orthorhombic Sr2CuO3 (Immm, orthorhombic), (001) in-plane biaxial strain of +1.2% | LDA | DOS near EF (about ±0.2 eV) 0.117 states/eV per atom
CdHgS2 (C2), -1.2% biaxial strain in the (010) plane | LDA | calculated Eg (direct) 0.742 eV
cubic Ti6PdPt (Pm-3, cubic), (110) in-plane biaxial strain of +0.75% | PBEsol (remark: without LO-TO splitting) | highest phonon wavenumber at q = 0 (without LO–TO splitting) 299 1/cm
Hf2ZrSe6 (R-3) | r2SCAN+D3(BJ) | calculated electronic band gap 0.73 eV
CaMg5N2Bi2 (I4/mmm) | r2SCAN (remark: doubtful: the cell and its end members may not have kept one structure) | mixing energy relative to Ca3NBi and Mg3NBi in the Pm-3m structure 13.45 meV atom⁻¹
monoclinic ZrSc3Ag4Ga4 (C2/m, monoclinic) | PBEsol | cell volume per atom 17.9 Å3/atom
BaMg2N2 (P-3m1), at 12 GPa | PBEsol | cell volume per atom 14.0 Å3/atom
Y2CoZnC (P4/mmm) | PBEsol | c33 328.0 GPa | c44 47.01 GPa | ħω_p (directional average) 4.152 eV | Drude ħω_p (ab-plane component) 3.474 eV | intraband plasma frequency ωp (E ∥ c) 5.251 eV | (ρλ)_avg over directions 12.35 10⁻¹⁶ Ω m²
monoclinic TiCu2Al (P2/m, monoclinic) | PBEsol | DOS near EF (about ±0.2 eV) 0.850 states/eV per atom | Fermi velocity averaged over the Fermi surface 3.151 10⁵ m/s | ħω_p (directional average) 4.606 eV | (ρλ)_avg over directions 9.018 10⁻¹⁶ Ω m²
rhombohedral CaAgSI (R-3m, rhombohedral) | PET-OMat-S+D3(BJ) (machine-learned potential) (remark: without LO-TO splitting) | highest phonon wavenumber at q = 0 (without LO–TO splitting) 282 1/cm
FrRb2TaO4 (I-42m), -2% biaxial strain in the (001) plane | r2SCAN | a 6.691 Å | lattice parameter c 8.502 Å | density 5.574 g/cm³ | average nearest-neighbor distance ⟨dNN⟩ 2.264 Å | shortest center-to-vertex distance in the Rb coordination polyhedron 2.729 Å | longest Rb bond length in the first coordination shell 2.729 Å
tetragonal Sc2O2ClBr (P4mm, tetragonal) | LDA (remark: doubtful: it includes the strain energy of another functional's geometry) | E_f -3.17 eV atom⁻¹